DFT results

At the PET-OMAD-S (machine-learned potential) level, Sc substituting for Y (14-fold site) in Mg3Y4Ir (P4/mmm) (1 in 16) shows a ΔE$_{sub}$ of 0.15 eV.
According to HSE06 hybrid DFT, Ga-site Sn (site 2 of 3) in tetragonal Y$_2$RuNi$_3$Ga$_4$ (P-4m2) (1 of 16 replaced) has a ΔE$_{sub}$ of 0.27 eV.
At the r²SCAN+D3(BJ) level, S-site P (site 2 of 4) in trigonal Hf$_4$S$_4$SeTe$_3$ (P3m1) (1 of 12 replaced) shows a ΔE$_{sub}$ of 2.50 eV.
According to LAK, Al-site Ir (site 1 of 4) in kyanite (Al$_2$SiO$_5$) (1 of 8 replaced) (remark: doubtful: it includes the strain energy of another functional's geometry) has a ΔE$_{sub}$ of 7.57 eV.
According to HSE06 hybrid DFT, Li substituting for Al in AgAlTe2 (I-42d) (1 in 8) has a ΔE$_{sub}$ of 1.49 eV.
At the HSE06 hybrid DFT level, Pt-site Ag in trigonal Sr$_6$RhPt (P-31c) (1 of 4 replaced) shows a ΔE$_{sub}$ of 1.68 eV.
According to rVV10, Te-site I (6-fold site) in monoclinic Sb$_8$Te$_3$ (C2/m) (1 of 9 replaced) has a ΔE$_{sub}$ of -0.26 eV.
At the r²SCAN+D3(BJ) level, Se-site Sb (next to 1 Sn and 2 V) in monoclinic VSnS$_2$Se$_2$ (Cm) (1 of 12 replaced) shows a ΔE$_{sub}$ of 0.22 eV.
According to PET-OMat-S (machine-learned potential), Pu-site Ta in rhombohedral SrPuO$_4$ (R-3m) (1 of 4 replaced) has a ΔE$_{sub}$ of 0.85 eV.
At the vdW-DF-cx level, N substituting for C (site 4 of 6) in Sn2Si5C6Ge (R3m) (1 in 18) (remark: doubtful: it includes the strain energy of another functional's geometry) shows a ΔE$_{sub}$ of -0.03 eV.
At the r2SCAN meta-GGA level, Zn substituting for In (site 1 of 6) in Au5Ag4In6 (Cm) (1 in 18) shows a ΔE$_{sub}$ of 0.58 eV.
At the PET-OMAD-S (machine-learned potential) level, Si-site Al (site 2 of 2) in hexagonal Mg$_2$Si (P-62m) (1 of 18 replaced) shows a ΔE$_{sub}$ of 0.66 eV.